{"formula": "Ti4MnSe8", "sg": "I-4m2", "case": "neutral titanium vacancy (VTi), periodic cell with 26 atoms", "xc": "GGA-PBEsol", "density of states within about 0.4 eV of the Fermi energy [states/eV per atom]": 0.388, "spin polarisation in the vicinity of the Fermi level [%]": 27.95, "total spin moment ms of the cell [Bohr magnetons]": 9.749, "largest atomic spin magnetic moment [Bohr magnetons]": 3.869}